Calculated properties

Rb<sub>3</sub>WO<sub>3</sub>F<sub>3</sub> (R3) was studied in HSE06+BSE, where its lowest direct exciton binding energy equals 3.289 eV, its energy of the first bright exciton equals 4.325 eV and its refractive index at 589 nm including excitonic effects equals 1.674.

Na4Be4AsP3 (Imm2) was studied in HSE06, where its unit cell dimension a equals 3.704 Å, its b lattice parameter equals 17.66 Å, its c lattice constant equals 6.417 Å, its crystal density equals 2.341 g/cm3 and its nearest-neighbor distance averaged over all atoms equals 2.436 Å.